DFT results

Formula, System, Functional, Remark, Gibbs energy of the reactant complex relative to the separated reactants (25 °C) [kJ/mol], "Gibbs energy of the first transition state relative to the separated reactants (Si-F forms, 25 °C) [kJ/mol]", "Gibbs energy of the intermediate relative to the separated reactants (adduct, 25 °C) [kJ/mol]", "Gibbs energy of the second transition state relative to the separated reactants (Si-O breaks, 25 °C) [kJ/mol]", Gibbs energy of the product complex relative to the separated reactants (25 °C) [kJ/mol]
Si–O bond cleavage in the low-k organosilicate cluster model Si(OSiH3)(CH3)2–OSiH3 by F⁻ with NH4⁺ in aqueous solution, "3 additional explicit water molecules, 1 M preassociated etchant, associative pathway", r²SCAN-D4/SMD//B3LYP-D4, this method missed its lab check, 34.5, 63.8, 61.0, 75.9, 46.1